Computed values

| crystal | symmetry | method | remark | energy of mixing from MgCd4S5 and MgCd4Se5 in the I-4 structure [meV/atom] |
|---|---|---|---|---|
| MgCd4Se3S2 | C2 | PBEsol+D3(BJ) | doubtful: it includes the strain energy of another functional's geometry | -0.216 |